DFT results

We ran DFT-r2SCAN on Ca4PAsO (#107) and found that its density is 3.005 g/cm³, its mean distance to the nearest neighbour is 2.554 Å, its lattice constant a is 4.521 Å, its lattice constant c is 15.26 Å and its mean distance from the As site to its 9 nearest neighbours is 3.149 Å.
We ran DFT-HSE06 on BaSiTe3 (#2) and found that its mean electron mass is 0.70 m_e.